Relaxed structures from a DFT study of interstitial O near the interface of Al2O3 on Ge(001)

They can include metastable forms and reference structures, such as a clean host or a free molecule. Learned potentials proposed many of the starting structures, and made any amorphous part.

A periodic cell (Al52Ge96H4O91, charge -2), relaxed in r2SCAN:
243
Lattice="11.3521 0 0 0 11.3521 0 0.9681 0.4424 29.8057" pbc="T T T"
O 6.414 0.182 0.037
O 8.581 8.646 0.118
Ge 4.209 4.107 0.215
O 3.896 2.324 0.439
Ge 5.09 10.444 0.575
Ge 2.251 1.682 0.703
Ge 7.461 1.437 0.8
Ge 10.743 4.73 0.799
Ge 1.189 6.431 0.765
Ge 7.538 7.309 0.846
Ge 9.929 9.636 0.909
Ge 6.008 3.058 1.927
Ge 3.212 5.633 1.918
Ge 0.513 2.928 1.99
Ge 8.949 5.699 2.129
Ge 0.316 8.348 2.062
Ge 5.967 8.674 2.076
Ge 3.352 11.367 2.07
Ge 8.853 11.381 2.205
Ge 10.435 1.453 3.418
Ge 4.579 7.108 3.379
Ge 1.834 9.881 3.355
Ge 4.746 1.518 3.45
Ge 7.494 4.24 3.458
Ge 1.895 4.274 3.507
Ge 10.263 7.137 3.623
Ge 7.456 9.943 3.59
Ge 6.075 5.726 4.816
Ge 0.472 11.36 4.825
Ge 3.283 2.846 4.905
Ge 8.974 2.869 4.854
Ge 0.4 5.669 4.899
Ge 3.198 8.5 4.857
Ge 6.05 11.419 4.918
Ge 8.87 8.559 5.004
Ge 1.835 1.447 6.301
Ge 7.515 1.471 6.293
Ge 4.659 4.328 6.28
Ge 10.338 4.279 6.316
Ge 1.781 7.122 6.312
Ge 7.433 7.12 6.335
Ge 4.615 9.967 6.266
Ge 10.343 10.014 6.296
Ge 0.393 2.872 7.714
Ge 6.075 2.906 7.691
Ge 3.22 5.719 7.709
Ge 8.896 5.706 7.704
Ge 0.365 8.565 7.71
Ge 6.023 8.578 7.709
Ge 3.235 11.38 7.712
Ge 8.92 11.421 7.723
Ge 4.647 1.477 9.12
Ge 10.313 1.496 9.144
Ge 1.794 4.308 9.137
Ge 7.484 4.309 9.12
Ge 10.284 7.148 9.139
Ge 4.606 7.171 9.116
Ge 1.781 9.995 9.103
Ge 7.459 10.001 9.12
Ge 3.179 2.859 10.543
Ge 6.058 5.761 10.48
Ge 3.168 8.58 10.513
Ge 8.854 8.578 10.55
Ge 0.395 11.43 10.516
Ge 8.875 2.902 10.554
Ge 0.371 5.743 10.558
Ge 6.082 11.451 10.562
Ge 4.627 4.341 11.839
Ge 4.566 10.031 11.883
Ge 10.286 10.062 11.892
Ge 1.75 1.465 12.023
Ge 7.494 1.515 12.033
Ge 10.31 4.295 11.964
Ge 1.754 7.221 11.983
Ge 7.404 7.16 11.969
Ge 5.987 2.996 13.33
Ge 3.232 5.736 13.259
Ge 8.882 5.736 13.334
Ge 5.921 8.627 13.308
Ge 11.672 8.722 13.359
Ge 3.195 11.384 13.412
Ge 9.013 11.472 13.42
Ge 11.608 2.818 13.464
Ge 1.845 4.284 14.637
Ge 7.399 10.068 14.597
Ge 10.228 7.277 14.696
Ge 4.683 1.46 14.754
Ge 7.48 4.317 14.785
Ge 4.501 7.19 14.758
Ge 1.663 10.137 14.921
Ge 10.151 1.611 15.145
Ge 11.8 5.849 15.828
Ge 6.502 0.475 15.983
Ge 6.28 6.052 15.991
Ge 8.584 8.558 16.03
Ge 3.129 2.774 16.113
Ge 2.788 8.348 16.146
Ge 7.949 2.479 16.362
Ge 0.576 0.439 16.559
O 7.482 7.233 16.681
O 1.504 7.051 16.826
H 11.076 5.147 16.991
O 1.771 1.914 17.099
O 6.365 3.173 17.359
O 9.095 9.509 17.379
H 6.028 11.486 17.38
O 3.564 9.135 17.467
O 3.574 3.565 17.647
O 5.759 5.871 17.717
O 8.692 2.35 18.051
O 11.686 11.015 18.081
O 6.451 9.163 18.173
Al 5.224 4.246 18.39
Al 6.571 7.365 18.543
Al 1.818 3.169 18.563
Al 0.973 6.777 18.58
Al 4.763 9.198 18.685
O 1.666 5.107 18.794
Al 7.023 2.448 18.956
O 11.382 3.08 18.974
Al 8.319 9.394 18.976
O 5.74 1.32 19.181
O 1.231 8.35 19.177
O 10.724 6.229 19.314
O 8.114 7.598 19.375
Al 11.663 9.804 19.381
Al 9.835 2.24 19.535
O 5.033 7.707 19.579
O 6.574 3.983 19.721
O 4.337 4.807 19.815
O 10.028 9.191 19.834
O 4.423 10.436 19.9
Al 11.165 4.599 20.023
O 7.663 10.688 20.014
O 2.463 3.038 20.213
Al 5.983 11.341 20.189
O 8.068 1.923 20.33
Al 2.682 4.954 20.323
Al 9.757 7.459 20.313
O 10.213 0.722 20.546
O 9.73 3.765 20.673
O 1.317 10.736 20.682
Al 5.588 4.458 21.134
O 2.916 6.613 21.058
Al 3.06 10.53 21.065
Al 8.465 0.346 21.347
O 1.027 4.992 21.262
Al 4.486 7.542 21.276
Al 11.573 0.48 21.642
Al 8.361 3.15 21.599
O 5.614 6.163 21.683
O 11.13 7.41 21.709
O 8.732 7.008 21.786
Al 2.678 2.434 21.87
Al 1.359 6.637 21.913
O 6.247 11.61 21.946
O 3.419 0.705 21.984
O 3.461 9.047 21.976
O 4.512 3.342 22.056
O 6.215 8.561 22.073
O 0.921 1.939 22.3
O 7.207 4.242 22.321
Al 7.03 7.021 22.261
O 8.747 1.697 22.563
O 8.443 10.374 22.666
Al 4.89 0.675 23.023
Al 9.976 7.156 23.036
Al 6.718 9.885 23.125
O 11.224 10.948 23.147
O 2.515 3.3 23.489
O 1.714 6.687 23.562
Al 3.797 9.158 23.737
Al 4.236 3.506 23.815
O 5.075 10.444 23.807
O 7.347 6.48 23.922
Al 0.828 2.742 24.038
Al 9.712 10.312 23.961
Al 7.049 4.622 24.09
O 9.923 8.52 24.14
O 10.316 5.833 24.178
O 4.783 1.874 24.293
Al 8.791 1.868 24.279
O 4.434 7.676 24.264
O 10.218 2.922 24.373
O 5.238 4.835 24.485
O 7.32 2.808 24.564
O 2.544 10.115 24.616
Al 0.99 10.996 24.573
Al 12.065 5.982 24.699
O 7.066 9.14 24.837
O 8.956 11.603 24.985
O 1.251 1.314 25.065
O 12.08 4.285 25.138
Al 9.885 4.433 25.34
Al 4.805 6.422 25.362
Al 7.56 7.475 25.371
O 8.107 4.766 25.636
O 11.143 10.139 25.563
Al 10.604 8.35 25.898
Al 5.147 1.517 26.047
O 11.911 7.144 26.01
O 6.527 0.392 26.165
Al 7.27 3.301 26.343
Al 6.373 9.994 26.292
O 6.25 6.873 26.438
O 8.963 7.682 26.394
Al 3.185 10.255 26.365
O 3.666 0.678 26.457
O 3.518 6.064 26.487
O 2.624 3.233 26.658
Al 8.34 11.701 26.738
Al 2.073 1.548 26.823
O 5.632 3.016 26.77
O 8.443 2.162 26.916
Al 12.114 3.891 26.93
O 2.635 8.649 26.943
O 4.806 9.635 26.908
O 10.316 4.057 27.012
Al 1.965 7.013 27.188
O 1.631 11.07 27.22
O 7.864 9.984 27.338
O 11.858 2.229 27.524
Al 3.179 4.642 27.5
Al 11.222 10.611 27.457
O 9.931 0.414 27.575
O 10.638 8.953 27.622
O 1.483 5.307 27.653
Al 10.059 2.292 27.798
Al 8.925 8.678 27.969
Al 6.37 6.745 28.274
Al 3.818 8.629 28.391
O 6.39 5.105 28.859
O 2.43 7.411 28.918
O 7.963 7.458 28.906
O 2.587 1.399 29.018
O 5.162 7.718 28.962
H 5.656 10.345 29.035
Al 2.113 11.078 28.996
O 3.647 4.683 29.128
H 11.085 4.816 29.275
O 11.756 10.756 29.308
O 3.295 9.961 29.41
O 9.555 2.562 29.464

A periodic cell (Al52Ge96H4O91, charge -2), relaxed in r2SCAN:
243
Lattice="11.3521 0 0 0 11.3521 0 0.9681 0.4424 29.8057" pbc="T T T"
O 6.408 0.218 0.016
O 8.582 8.664 0.109
Ge 2.216 2.137 0.318
Ge 4.407 4.043 0.404
O 4.009 2.257 0.51
Ge 5.012 10.554 0.559
Ge 7.483 1.431 0.782
Ge 10.684 4.797 0.806
Ge 1.152 6.476 0.798
Ge 7.495 7.375 0.861
Ge 9.94 9.654 0.903
Ge 3.19 0.218 1.897
Ge 0.47 2.96 1.937
Ge 3.179 5.63 1.902
Ge 6.093 3.03 2.005
Ge 5.893 8.74 2.049
Ge 8.917 5.777 2.139
Ge 0.33 8.404 2.093
Ge 8.842 11.375 2.205
Ge 1.895 9.948 3.317
Ge 10.439 1.448 3.392
Ge 4.686 1.5 3.411
Ge 4.568 7.117 3.355
Ge 1.871 4.264 3.488
Ge 7.52 4.3 3.486
Ge 10.263 7.174 3.628
Ge 7.423 9.948 3.579
Ge 8.981 2.87 4.841
Ge 6.056 5.749 4.819
Ge 3.181 8.507 4.835
Ge 0.482 11.36 4.803
Ge 6.023 0.086 4.895
Ge 3.275 2.855 4.891
Ge 0.395 5.683 4.885
Ge 8.856 8.586 5
Ge 4.604 9.97 6.248
Ge 1.822 1.459 6.287
Ge 7.499 1.479 6.274
Ge 4.643 4.339 6.273
Ge 10.333 4.292 6.303
Ge 1.778 7.132 6.303
Ge 7.424 7.14 6.331
Ge 10.338 10.037 6.284
Ge 0.386 2.883 7.705
Ge 6.067 2.916 7.678
Ge 3.211 5.728 7.705
Ge 8.887 5.717 7.693
Ge 0.356 8.575 7.696
Ge 6.013 8.596 7.704
Ge 3.224 11.386 7.694
Ge 8.911 11.436 7.711
Ge 4.64 1.481 9.106
Ge 10.305 1.507 9.135
Ge 1.789 4.315 9.132
Ge 7.475 4.318 9.11
Ge 4.599 7.182 9.108
Ge 10.278 7.157 9.128
Ge 1.773 10.003 9.092
Ge 7.455 10.013 9.113
Ge 3.173 2.861 10.535
Ge 8.867 2.911 10.546
Ge 6.051 5.769 10.471
Ge 3.159 8.588 10.506
Ge 8.848 8.585 10.542
Ge 0.386 11.437 10.507
Ge 0.364 5.75 10.552
Ge 6.074 11.458 10.554
Ge 4.621 4.345 11.83
Ge 4.559 10.036 11.877
Ge 10.281 10.068 11.886
Ge 1.744 1.468 12.017
Ge 7.488 1.521 12.026
Ge 10.303 4.301 11.96
Ge 1.748 7.227 11.978
Ge 7.399 7.166 11.962
Ge 5.981 3.001 13.325
Ge 3.225 5.737 13.252
Ge 8.874 5.739 13.33
Ge 5.914 8.629 13.303
Ge 11.666 8.726 13.356
Ge 3.188 11.385 13.406
Ge 9.004 11.475 13.415
Ge 11.601 2.819 13.46
Ge 1.839 4.284 14.634
Ge 7.391 10.068 14.594
Ge 4.678 1.463 14.746
Ge 10.222 7.278 14.691
Ge 7.479 4.313 14.784
Ge 4.497 7.188 14.753
Ge 1.661 10.135 14.92
Ge 10.147 1.609 15.145
Ge 11.793 5.848 15.825
Ge 6.492 0.473 15.979
Ge 6.276 6.048 15.988
Ge 8.579 8.558 16.026
Ge 3.124 2.772 16.11
Ge 2.785 8.343 16.145
Ge 7.946 2.472 16.365
Ge 0.573 0.432 16.56
O 7.475 7.232 16.678
O 1.499 7.046 16.826
H 11.069 5.147 16.989
O 1.769 1.909 17.098
O 6.366 3.163 17.362
O 9.093 9.504 17.377
H 6.012 11.483 17.375
O 3.565 9.123 17.468
O 3.574 3.558 17.646
O 5.761 5.863 17.715
O 8.691 2.338 18.055
O 11.691 11.007 18.083
O 6.453 9.158 18.178
Al 5.226 4.239 18.39
Al 6.575 7.358 18.538
Al 1.818 3.16 18.564
Al 0.971 6.766 18.58
Al 4.764 9.189 18.686
O 1.664 5.097 18.796
Al 7.023 2.436 18.961
O 11.383 3.069 18.978
Al 8.322 9.386 18.977
O 5.745 1.303 19.186
O 1.234 8.337 19.181
O 10.723 6.218 19.317
O 8.117 7.589 19.374
Al 11.668 9.793 19.383
Al 9.835 2.229 19.539
O 5.038 7.697 19.578
O 6.574 3.972 19.724
O 4.338 4.801 19.815
O 10.031 9.181 19.831
O 4.425 10.42 19.908
Al 11.166 4.589 20.026
O 7.668 10.675 20.021
O 2.467 3.029 20.214
Al 5.987 11.325 20.194
O 8.069 1.912 20.336
Al 2.683 4.944 20.324
Al 9.756 7.45 20.314
O 10.217 0.711 20.551
O 9.732 3.755 20.677
O 1.321 10.721 20.688
Al 5.59 4.451 21.134
O 2.918 6.603 21.059
Al 3.063 10.512 21.075
O 1.028 4.984 21.265
Al 4.488 7.529 21.272
Al 8.469 0.335 21.354
Al 11.577 0.468 21.646
Al 8.364 3.14 21.606
O 5.614 6.153 21.69
O 11.13 7.403 21.708
O 8.731 7.005 21.792
Al 2.684 2.423 21.871
Al 1.36 6.632 21.911
O 3.423 0.692 21.987
O 3.468 9.027 21.988
O 6.251 11.592 21.951
O 4.514 3.34 22.058
O 6.215 8.547 22.088
O 0.926 1.928 22.3
O 7.213 4.237 22.325
Al 7.032 7.008 22.272
O 8.754 1.687 22.568
O 8.449 10.362 22.675
Al 4.892 0.653 23.027
Al 9.979 7.155 23.039
Al 6.724 9.872 23.135
O 11.231 10.936 23.152
O 2.522 3.287 23.489
O 1.707 6.696 23.563
Al 4.241 3.496 23.82
Al 3.802 9.131 23.752
O 5.078 10.423 23.815
O 7.351 6.472 23.935
Al 0.837 2.732 24.038
Al 9.721 10.301 23.968
Al 7.052 4.614 24.095
O 10.313 5.833 24.185
O 9.937 8.511 24.153
O 4.802 1.865 24.284
Al 8.802 1.858 24.285
O 4.417 7.653 24.319
O 10.224 2.92 24.377
O 5.244 4.823 24.504
O 7.327 2.798 24.563
O 2.544 10.089 24.622
Al 0.999 10.986 24.579
Al 12.061 5.983 24.698
O 7.079 9.129 24.847
O 8.972 11.595 24.992
O 1.257 1.304 25.065
O 12.091 4.287 25.126
Al 9.883 4.43 25.34
Al 4.83 6.403 25.407
Al 7.587 7.47 25.384
O 8.105 4.756 25.644
O 11.157 10.129 25.574
Al 10.632 8.345 25.915
Al 5.162 1.493 26.033
O 11.935 7.123 26.032
O 6.545 11.729 26.166
Al 7.272 3.282 26.338
Al 6.385 9.98 26.306
O 3.679 0.655 26.416
O 8.991 7.674 26.409
Al 3.189 10.237 26.369
O 6.279 6.88 26.46
O 2.638 3.231 26.609
O 3.609 6.03 26.611
Al 8.356 11.69 26.745
Al 2.103 1.543 26.828
O 5.637 2.987 26.775
O 8.458 2.156 26.911
Al 12.127 3.89 26.909
O 4.815 9.625 26.919
O 10.33 4.067 27.008
O 2.651 8.626 26.959
Al 1.997 6.988 27.213
O 1.65 11.06 27.226
O 7.883 9.973 27.344
O 11.868 2.235 27.513
Al 3.199 4.577 27.544
Al 11.244 10.614 27.468
O 9.947 0.413 27.583
O 10.665 8.953 27.642
O 1.519 5.28 27.672
Al 10.073 2.296 27.791
Al 8.946 8.67 27.984
Al 6.356 6.764 28.29
Al 3.831 8.643 28.408
O 2.654 1.46 28.844
O 6.243 5.105 28.813
O 2.478 7.371 28.94
O 7.966 7.444 28.918
O 5.18 7.754 29.003
H 5.689 10.374 29.021
Al 2.144 11.141 29.008
O 3.525 4.244 29.224
H 11.055 4.919 29.257
O 11.781 10.815 29.325
O 3.288 9.979 29.408
O 9.565 2.585 29.454

A periodic cell (Al52Ge96H4O91), relaxed in r2SCAN:
243
Lattice="11.3521 0 0 0 11.3521 0 0.9681 0.4424 29.8057" pbc="T T T"
O 8.51 8.762 0.089
Ge 4.972 10.553 0.427
Ge 2.056 1.959 0.544
Ge 4.344 4.248 0.537
Ge 7.421 1.432 0.646
Ge 10.585 4.88 0.733
Ge 1.063 6.541 0.824
Ge 7.455 7.451 0.833
Ge 9.864 9.721 0.884
Ge 3.335 0.317 1.915
Ge 5.945 2.94 1.919
Ge 0.285 3.037 1.93
Ge 3.037 5.742 2.01
Ge 5.803 8.789 1.97
Ge 8.836 5.856 2.102
Ge 0.221 8.477 2.078
Ge 8.755 0.103 2.161
Ge 1.738 10.123 3.232
Ge 10.264 1.564 3.395
Ge 7.323 4.409 3.368
Ge 4.451 7.259 3.352
Ge 4.623 1.598 3.513
Ge 1.726 4.306 3.498
Ge 7.315 10.021 3.515
Ge 10.173 7.232 3.627
Ge 0.343 0.139 4.783
Ge 8.783 2.984 4.791
Ge 5.921 5.855 4.787
Ge 3.069 8.691 4.778
Ge 5.971 0.133 4.915
Ge 3.146 2.946 4.919
Ge 0.29 5.753 4.893
Ge 8.75 8.664 4.959
Ge 1.715 1.523 6.296
Ge 7.402 1.569 6.281
Ge 4.545 4.432 6.264
Ge 10.193 4.366 6.272
Ge 1.683 7.25 6.25
Ge 7.33 7.213 6.301
Ge 4.505 10.061 6.253
Ge 10.232 10.111 6.255
Ge 8.825 0.161 7.698
Ge 0.264 2.957 7.681
Ge 5.961 2.996 7.676
Ge 3.116 5.839 7.673
Ge 8.785 5.795 7.683
Ge 0.257 8.653 7.674
Ge 5.921 8.659 7.685
Ge 3.125 11.46 7.703
Ge 4.546 1.553 9.106
Ge 10.224 1.566 9.132
Ge 1.69 4.4 9.091
Ge 7.391 4.382 9.104
Ge 4.52 7.246 9.102
Ge 10.191 7.227 9.115
Ge 1.684 10.057 9.088
Ge 7.37 10.078 9.094
Ge 5.993 0.167 10.541
Ge 3.076 2.94 10.513
Ge 8.79 2.968 10.538
Ge 5.971 5.828 10.467
Ge 11.633 5.816 10.539
Ge 3.083 8.645 10.499
Ge 8.768 8.651 10.533
Ge 11.658 11.493 10.504
Ge 4.546 4.396 11.821
Ge 4.494 10.083 11.87
Ge 10.211 10.118 11.889
Ge 1.671 1.523 12.007
Ge 7.421 1.566 12.016
Ge 10.237 4.349 11.951
Ge 7.333 7.216 11.955
Ge 1.683 7.274 11.971
Ge 5.921 3.046 13.309
Ge 3.159 5.78 13.252
Ge 8.81 5.781 13.323
Ge 5.853 8.673 13.3
Ge 11.609 8.77 13.351
Ge 3.128 11.435 13.394
Ge 8.932 11.518 13.421
Ge 11.537 2.866 13.46
Ge 1.79 4.313 14.636
Ge 7.335 10.093 14.606
Ge 4.64 1.495 14.726
Ge 4.46 7.209 14.748
Ge 10.179 7.307 14.679
Ge 7.444 4.318 14.778
Ge 1.629 10.156 14.918
Ge 10.111 1.627 15.159
Ge 11.749 5.88 15.824
Ge 6.438 0.497 15.989
Ge 6.25 6.058 15.977
Ge 8.548 8.579 16.021
Ge 3.099 2.797 16.101
Ge 2.764 8.358 16.149
Ge 7.924 2.473 16.394
Ge 0.558 0.443 16.569
O 7.459 7.237 16.668
O 1.481 7.056 16.819
H 11.028 5.193 16.998
O 1.756 1.918 17.089
O 6.381 3.134 17.385
O 9.099 9.505 17.37
H 5.916 11.52 17.375
O 3.572 9.122 17.464
O 3.582 3.55 17.641
O 5.766 5.849 17.707
O 8.7 2.316 18.085
O 11.704 11.005 18.09
O 6.475 9.157 18.178
Al 5.248 4.224 18.391
Al 6.602 7.348 18.525
Al 1.828 3.148 18.571
Al 0.981 6.744 18.58
Al 4.783 9.172 18.674
O 1.686 5.082 18.801
Al 7.051 2.422 19.006
O 11.399 3.057 19
Al 8.343 9.38 18.977
O 5.763 1.304 19.248
O 1.26 8.313 19.181
O 10.742 6.192 19.335
O 8.137 7.581 19.378
Al 11.694 9.77 19.372
Al 9.858 2.215 19.566
O 5.068 7.676 19.562
O 6.615 3.976 19.723
O 4.365 4.764 19.826
O 10.056 9.166 19.823
O 4.45 10.391 19.912
O 7.695 10.667 20.031
Al 11.191 4.571 20.06
O 2.489 3.009 20.22
Al 6.011 11.294 20.208
Al 2.709 4.927 20.323
Al 9.78 7.437 20.311
O 8.098 1.899 20.389
O 10.236 0.695 20.589
O 9.781 3.718 20.738
O 1.353 10.684 20.688
Al 5.627 4.42 21.13
O 2.965 6.583 21.051
Al 3.093 10.468 21.078
O 1.069 4.978 21.287
Al 4.539 7.496 21.252
Al 8.505 11.663 21.376
Al 11.61 0.414 21.651
Al 8.424 3.095 21.674
O 5.654 6.115 21.695
O 11.183 7.404 21.699
O 8.778 6.973 21.806
Al 2.726 2.38 21.86
Al 1.414 6.639 21.905
O 3.452 0.646 22.005
O 3.512 8.986 21.996
O 6.262 11.507 21.988
O 4.575 3.29 22.064
O 6.224 8.499 22.1
O 0.975 1.867 22.304
Al 7.073 6.972 22.275
O 7.27 4.207 22.358
O 8.478 10.288 22.644
O 8.732 1.638 22.659
Al 10.055 7.109 23.026
Al 4.905 0.596 23.052
Al 6.74 9.851 23.106
O 11.254 10.847 23.145
O 2.574 3.235 23.495
O 1.788 6.735 23.562
Al 4.3 3.461 23.808
Al 3.843 9.047 23.754
Al 9.729 10.202 23.926
O 5.096 10.376 23.867
Al 0.886 2.658 24.016
O 7.372 6.453 23.953
Al 7.125 4.596 24.104
O 10.463 5.797 24.152
O 10.003 8.435 24.174
O 4.835 1.824 24.314
Al 8.853 1.814 24.394
O 10.323 2.862 24.353
O 4.455 7.598 24.4
O 5.317 4.76 24.548
O 2.565 9.972 24.633
Al 1.021 10.861 24.55
O 7.309 2.79 24.653
Al 0.841 5.947 24.688
O 7.12 9.121 24.839
O 1.284 1.188 25.025
O 9.008 11.472 24.975
O 0.825 4.248 25.158
Al 10.11 4.395 25.313
Al 4.91 6.336 25.449
Al 7.644 7.47 25.376
O 8.327 4.756 25.572
O 11.232 10.022 25.615
Al 5.128 1.424 26.038
Al 10.735 8.226 25.951
O 12.044 6.948 26.137
O 6.571 0.41 26.238
Al 7.609 3.326 26.335
Al 6.4 9.977 26.277
O 3.685 0.535 26.411
O 9.052 7.634 26.405
Al 3.215 10.094 26.358
O 6.355 6.86 26.488
O 8.76 2.069 26.593
O 2.665 3.063 26.575
Al 2.09 1.39 26.707
O 3.775 5.83 26.705
Al 8.431 11.602 26.71
O 5.032 3.05 26.909
O 4.857 9.6 26.943
Al 0.936 3.803 26.956
O 10.48 4.019 27.024
O 2.753 8.463 26.984
O 1.693 10.939 27.241
Al 2.175 6.763 27.289
O 7.9 9.928 27.317
O 11.942 2.109 27.493
O 6.371 3.06 27.534
Al 11.273 10.518 27.467
Al 3.536 4.228 27.552
O 9.967 11.666 27.635
Al 10.183 2.216 27.728
O 10.725 8.852 27.685
O 1.817 5.025 27.875
Al 8.986 8.646 27.949
Al 6.385 6.863 28.307
Al 3.858 8.607 28.459
O 8.014 7.449 28.905
H 5.491 10.548 28.87
O 2.627 1.361 29.002
O 6.193 5.284 28.988
O 2.586 7.276 28.993
Al 2.134 11.048 29.009
O 5.28 7.884 29.081
H 10.98 5.035 29.163
O 9.439 2.612 29.286
O 11.774 10.785 29.321
O 3.945 3.757 29.406
O 3.268 9.905 29.482
O 7.296 0.696 29.682
